Calculated properties

At the r2SCAN+D3(BJ) level, WTiMo2Se8 (Cm) shows a lattice constant a of 26.39 Å, a lattice parameter b of 3.331 Å and a lattice parameter c of 5.805 Å.
At the r2SCAN level, Ga substituting for C (next to 3 C) in GeSiC3 (No. 44) (sublattice concentration 1/30) shows a lattice constant a of 2.868 Å, a lattice parameter b of 16.10 Å, a lattice parameter c of 4.432 Å, an avg. dopant–NN distance (3 neighbors) of 1.978 Å and a relative change in volume per atom of 2.848 %.
At the r2SCAN level, Sb substituting for Ir in IrGe4 (P3121) (1 in 6) shows a lattice constant a of 6.308 Å, a lattice parameter c of 7.930 Å, an avg. dopant–NN distance (8 neighbors) of 2.914 Å and a relative change in volume per atom of 3.940 %.
At the r2SCAN level, Au6In2Sn (No. 12) shows a lattice constant a of 4.923 Å, a lattice parameter b of 16.84 Å, a lattice parameter c of 4.919 Å, a density of 14.16 g/cm³, an average nearest-neighbor distance ⟨d_NN⟩ of 2.812 Å and a β angle of the conventional unit cell of 118.4 °.
According to r2SCAN, Al substituting for Ag in AgBC4N4 (No. 215) (sublattice concentration 1/4) has a lattice constant a of 5.620 Å, an avg. dopant–NN distance (4 neighbors) of 1.830 Å and a relative change in volume per atom of -6.318 %.
According to r2SCAN, MgTaIr2 (No. 123) has a lattice constant a of 3.016 Å, a lattice parameter c of 6.875 Å, a density of 15.66 g/cm³, an average nearest-neighbor distance ⟨d_NN⟩ of 2.728 Å and a minimum distance between any two atoms of 2.717 Å.
At the PBEsol level, Ag substituting for Ru in Ta3Ru (P4/mmm) (1 in 8) shows a lattice constant a of 3.203 Å, a lattice parameter c of 6.471 Å, an avg. dopant–NN distance (8 neighbors) of 2.788 Å and a relative change in volume per atom of 0.749 %.
According to r2SCAN, La substituting for Sr in BaSr4Ca4 (No. 139) (sublattice concentration 1/12) has a lattice constant a of 12.42 Å, a lattice parameter c of 5.888 Å, an avg. dopant–NN distance (12 neighbors) of 4.100 Å and a relative change in volume per atom of -1.454 %.
According to r2SCAN, Ir substituting for Rh in V7Rh (Im-3m) (1 in 4) has a lattice constant a of 5.954 Å, an avg. dopant–NN distance (8 neighbors) of 2.577 Å and a relative change in volume per atom of 0.091 %.
According to PBEsol, Ag substituting for Cu (site 1 of 3) in CoCu6 (No. 166) (16.7% Ag doping) has a lattice constant a of 2.583 Å, a lattice parameter c of 43.87 Å, an avg. dopant–NN distance (12 neighbors) of 2.657 Å and a relative change in volume per atom of 8.079 %.
At the r2SCAN level, Mg2Sc3Pd4 (No. 164) shows a lattice constant a of 4.575 Å, a lattice parameter c of 8.803 Å, a density of 6.340 g/cm³, an average nearest-neighbor distance ⟨d_NN⟩ of 2.725 Å and a minimum distance between any two atoms of 2.700 Å.
According to r2SCAN, Co substituting for Ni in Fe2PtNiN (No. 123) (sublattice concentration 1/6) has a lattice constant a of 3.857 Å, a lattice parameter c of 3.782 Å, an avg. dopant–NN distance (2 neighbors) of 1.908 Å and a relative change in volume per atom of -0.044 %.
According to r2SCAN, TiIrO4 (No. 31) has a lattice constant a of 3.066 Å, a lattice parameter b of 9.126 Å, a lattice parameter c of 4.531 Å, a density of 7.967 g/cm³, an average nearest-neighbor distance ⟨d_NN⟩ of 1.961 Å and a minimum distance between any two atoms of 1.949 Å.
According to r2SCAN, Ba2Au4In3Sb (C222) has a lattice constant a of 6.978 Å, a lattice parameter b of 6.998 Å and a lattice parameter c of 10.91 Å.
According to r2SCAN, Sc substituting for Nb in hexagonal NbSi2 (16.7% Sc doping) has a lattice constant a of 4.821 Å, a lattice parameter c of 6.620 Å, an avg. dopant–NN distance (10 neighbors) of 2.730 Å and a relative change in volume per atom of 1.743 %.
According to r2SCAN, Nb substituting for Ta (site 1 of 2) in TiTaC (No. 160) (sublattice concentration 1/8) has a lattice constant a of 6.113 Å, a lattice parameter c of 15.00 Å, an avg. dopant–NN distance (3 neighbors) of 2.213 Å and a relative change in volume per atom of 0.160 %.
According to r2SCAN, W substituting for Mo (next to 2 Mo and 6 Ta) in Ta3Mo5 (No. 123) (sublattice concentration 1/20) has a lattice constant a of 6.403 Å, a lattice parameter c of 3.202 Å, an avg. dopant–NN distance (8 neighbors) of 2.777 Å and a relative change in volume per atom of 0.051 %.
At the HSE06 level, P substituting for O (2-fold site) in NaCdVO4 (No. 63) (sublattice concentration 1/16) shows a lattice constant a of 6.017 Å, a lattice parameter b of 9.388 Å, a lattice parameter c of 7.070 Å, a mean dopant–nearest-neighbour distance of 2.300 Å and a relative change in volume per atom of 6.011 %.
According to HSE06, Cl substituting for O in SrLa2RuO6 (No. 148) (sublattice concentration 1/24) has a lattice constant a of 6.171 Å, a lattice parameter c of 13.91 Å, a mean dopant–nearest-neighbour distance of 2.306 Å and a relative change in volume per atom of 3.065 %.
According to r2SCAN, Tl substituting for Hg in HgGaAlS3Se (No. 1) (sublattice concentration 1/5) has a lattice constant a of 5.688 Å, a lattice parameter b of 5.756 Å, a lattice parameter c of 6.480 Å, an avg. dopant–NN distance (4 neighbors) of 2.778 Å and a relative change in volume per atom of 1.827 %.
At the r2SCAN level, Rb substituting for Ba (site 2 of 2) in Ba3W2O9 (No. 166) (sublattice concentration 1/6) shows a lattice constant a of 5.746 Å, a lattice parameter c of 21.23 Å, an avg. dopant–NN distance (12 neighbors) of 2.979 Å and a relative change in volume per atom of 1.740 %.
At the HSE06 level, K substituting for Rb in RbPO3 (No. 14) (sublattice concentration 1/8) shows a lattice constant a of 6.553 Å, a lattice parameter b of 4.267 Å, a lattice parameter c of 13.26 Å, an avg. dopant–NN distance (7 neighbors) of 2.968 Å and a relative change in volume per atom of -0.989 %.
At the PBEsol level, InAl5Sb6 (Pm) shows a lattice constant a of 7.626 Å, a lattice parameter b of 4.404 Å and a lattice parameter c of 10.77 Å.
According to r2SCAN, Sn substituting for Se in rock-salt MgSe (No. 225) (sublattice concentration 1/27) has a lattice constant a of 5.497 Å, an avg. dopant–NN distance (6 neighbors) of 2.874 Å and a relative change in volume per atom of 1.315 %.